| Compound | Space group | System | Theory | Result | experiment |
|---|---|---|---|---|---|
| rock salt aluminum nitride | - | - | GGA-PBE | Poisson's ratio (Hill average) 0.168; longitudinal speed of sound in a polycrystal 11.60 km/s; transverse speed of sound in a polycrystal 7.327 km/s; elastic Debye temperature 1177 K | AlN (P63mc): Poisson's ratio 0.237 (ceramic), longitudinal speed of sound 10.4 km/s, Debye temperature 950 K; AlN (wurtzite, P63mc): transverse speed of sound 6333 m/s, or 6.333 km/s |
| indium gallium arsenide In2GaAs3 | P3m1 | lattice fixed to that of In2GaSb3 | r²SCAN | elastic constant C44 21.05 GPa; Poisson's ratio (Hill average) 0.024; longitudinal speed of sound in a polycrystal 3.241 km/s; transverse speed of sound in a polycrystal 2.264 km/s; elastic Debye temperature 227.8 K | - |
| zirconium tungsten molybdenum silicide ZrWMo2Si4 | Pmm2 | - | RPBE | density of states within about 0.2 eV of the Fermi level 0.501 states/eV per atom | - |
| YLuO3 | P3m1 | - | revTPSS | volume 13.0 Å³ per atom | - |